a-SiO2 (1 OH per 6 Si, Si36O75H6 supercell), reaction Si-OH + HBr → Si-Br + H2O of one molecule with one Si-OH bond, at one typical 1.61 Å bond of the attacked SiO4 unit, leaving O attached to 1 H and 1 Si, its other bond at 121° to this one / PBE0-D3(BJ) on r²SCAN+rVV10 geometries (remark: the glass is a bond-switching model) / calculated gap of the cell at Γ (before the molecule comes) 8.32 eV / calculated gap of the cell at Γ (with the molecule beside it, before it reacts) 7.41 eV / calculated gap of the cell at Γ (in the product) 7.27 eV
hydrogenated amorphous silicon, with 10% H (modelled as H12Si108), reaction Si-H + NH3 → Si-NH2 + H2 of one molecule with one Si-H bond, at one 1.5 Å bond picked as typical, with the attacked Si bonded to H at 1.50, Si at 2.35, Si at 2.36 and Si at 2.36 Å, and the leaving H to 1 Si / r²SCAN+rVV10 (remark: a learned potential made the glass; the highest of 2 saddles) / calculated gap of the cell at Γ (at the transition state) 1.34 eV
TiO2 (amorphous), reaction Ti-O + HBr → Ti-Br + H-O of one molecule with one Ti-O bond, single typical site: bond length 1.77 Å, Ti under attack with 6 O neighbors, departing O with 2 Ti neighbors and a bond angle of 155° / PBE0-D3(BJ) on r²SCAN+rVV10 geometries (remark: a learned potential made the glass) / calculated gap of the cell at Γ (before the molecule comes) 4.97 eV
HfSiO4 (amorphous), reaction Si-O + H2S → Si-SH + H-O of one molecule with one Si-O bond, selected Si–O bond, r = 1.61 Å, low TS and product energy, Si (attacked) bound to 4 O, O (leaving) bound to 1 Si and 1 Hf at 137° to the bond / PBE0-D3(BJ) on r²SCAN+rVV10 geometries (remark: a learned potential made the glass) / calculated gap of the cell at Γ (before the molecule comes) 6.72 eV / calculated gap of the cell at Γ (with the molecule beside it, before it reacts) 6.37 eV
B- and P-doped silica glass with B:P:Si = 3:2:14 (simulated as Si28B6P4O75), reaction P=O + HCl → P(Cl)-OH of one molecule with one P=O bond, at an individual P=O group chosen for a low-lying transition state, bond distance 1.45 Å, target P bearing 4 O, the group's O linked to 1 P / PBE0-D3(BJ) on r²SCAN+rVV10 geometries (remark: the glass is a bond-switching model; the highest of 2 saddles) / calculated gap of the cell at Γ (at the transition state) 6.15 eV
amorphous Zr2Al2O7, reaction Zr-O + HBr → Zr-Br + H-O of one molecule with one Zr-O bond, at one 2.11 Å bond picked as typical, with the attacked Zr bonded to 7 O, and the leaving O to 1 Al and 2 Zr at angles of 107° and 115° to the bond / PBE0-D3(BJ) on r²SCAN+rVV10 geometries (remark: a learned potential made the glass) / calculated gap of the cell at Γ (before the molecule comes) 6.20 eV
Hf2Si2O5N2 (amorphous), reaction Si-O + HBr → Si-Br + H-O of one molecule with one Si-O bond, for cleavage of one 1.64 Å bond selected for a low transition-state energy, where the attacked Si has 4 O neighbors and the departing O has 2 Si neighbors, with an Si–O–Si angle of 135° / PBE0-D3(BJ) on r²SCAN+rVV10 geometries (remark: a learned potential made the glass) / calculated gap of the cell at Γ (before the molecule comes) 4.85 eV
organosilicate glass (SiCOH) with CH2 as a quarter of its bridges (modelled as Si32C16O48H32), reaction Si-C + HBr → Si-Br + H-C of one molecule with one Si-C bond, at one 1.84 Å bond picked as typical, with the attacked Si bonded to 3 O and 1 C, and the leaving C to 2 H and 2 Si at angles of 110°, 110° and 110° to the bond / r²SCAN+rVV10 (remark: the glass is a bond-switching model) / calculated gap of the cell at Γ (before the molecule comes) 5.35 eV / calculated gap of the cell at Γ (with the molecule beside it, before it reacts) 5.36 eV / calculated gap of the cell at Γ (at the transition state) 3.07 eV / calculated gap of the cell at Γ (in the product) 5.14 eV
Si30C10O55H30 model of organosilicate glass (SiCOH) with a methyl-to-silicon ratio of 1:3, reaction Si-O + HBr → Si-Br + H-O of one molecule with one Si-O bond, at a typical Si–O–Si linkage of 144°, breaking bond 1.63 Å, target Si bonded to 3 O and 1 C, leaving O to 2 Si / PBE0-D3(BJ) on r²SCAN+rVV10 geometries (remark: the glass is a bond-switching model; the attacked bond doesn't fully break) / calculated gap of the cell at Γ (in the product) 6.36 eV
amorphous La2Hf2O7, reaction La-O + H2O → La-OH + H-O of one molecule with one La-O bond, at one 2.42 Å bond picked for a low transition state, with the attacked La bonded to 6 O, and the leaving O to 1 Hf and 2 La at angles of 104° and 131° to the bond / PBE0-D3(BJ) on r²SCAN+rVV10 geometries (remark: a learned potential made the glass; the attacked bond doesn't fully break) / calculated gap of the cell at Γ (at the transition state) 6.18 eV / calculated gap of the cell at Γ (in the product) 6.18 eV
As2Se3 (amorphous), reaction As-Se + NH3 → As-NH2 + H-Se of one molecule with one As-Se bond, single typical site: bond length 2.42 Å, As under attack with 3 Se neighbors, departing Se with 2 As neighbors and a bond angle of 100° / PBE0-D3(BJ) on r²SCAN+rVV10 geometries (remark: a learned potential made the glass) / calculated gap of the cell at Γ (before the molecule comes) 2.72 eV / calculated gap of the cell at Γ (with the molecule beside it, before it reacts) 2.70 eV / calculated gap of the cell at Γ (at the transition state) 2.54 eV / calculated gap of the cell at Γ (in the product) 2.51 eV
amorphous ZnSnO3, reaction Zn-O + H2O → Zn-OH + H-O of one molecule with one Zn-O bond, at one 1.98 Å bond picked for a low product, with the attacked Zn bonded to 5 O, and the leaving O to 2 Zn and 2 Sn at angles of 94°, 102° and 108° to the bond / PBE0-D3(BJ) on r²SCAN+rVV10 geometries (remark: a learned potential made the glass; the attacked bond doesn't fully break) / calculated gap of the cell at Γ (at the transition state) 3.11 eV / calculated gap of the cell at Γ (in the product) 3.26 eV